First-principles data

gaseous Y(SiH3)3, name: tris(silyl)yttrium by ωB97X-D3(BJ) -> zero-point vibrational energy (ZPVE) 1.889 eV
gaseous SnH3(vinyl), name: trihydrido(vinyl)tin by ωB97X-D3(BJ) -> zero-point vibrational energy (ZPVE) 1.706 eV
gaseous B(OEt), name: ethoxoboron by ωB97X-D3(BJ) -> zero-point vibrational energy (ZPVE) 1.968 eV
gaseous CH2OH, name: hydroxymethyl radical by ωB97X-D3(BJ) -> zero-point vibrational energy (ZPVE) 1.022 eV, harmonic wavenumber of the lowest-frequency vibration 436 cm-1, largest harmonic wavenumber 3874 cm-1